Q: What does HSE06@PBE give for the (11-20) surface of LaLuO3 (P3m1) (5.6 Å film)?
A: The IP is 5.43 eV.

Q: What does LDA give for a two-dimensional (2D) nanosheet of VSSe (No. 156) (layer number N = 1) (remark: doubtful)?
A: The vacuum work function is 5.69 eV.

Task: estimate the r2SCAN result for a two-dimensional (2D) nanosheet of PdNb2S6 (No. 12) (layer number N = 1).
Answer: DOS within ~0.2 eV of EF 0.165 states/eV per atom

Q: What does PBEsol give for a neutral As-on-Ga antisite (As_Ga) (next to 4 Sb) in InGa2AsSb2 (No. 156) (24-atom cell, μi = μi(pure element)) (remark: doubtful)?
A: The ΔEf is 1.26 eV.

Task: estimate the PBE result for PtZnGa8 (C222).
Answer: calculated electronic band gap 0.00 eV

Q: What does PBE give for Zr2NbMoC4 (No. 12)?
A: The mean atomic volume is 11.8 Å3/atom.

Task: estimate the r2SCAN result for the Mo6C5(110) surface (No. 12) (thickness t = 4.4 Å).
Answer: vacuum work function 3.92 eV

Q: What does WC give for the zinc-blende aluminum nitride(110) surface (thickness t = 6.2 Å)?
A: The calculated electronic band gap is 2.47 eV.
In the lab, bulk AlN (zincblende, F-43m) shows a band gap of 5.34 eV.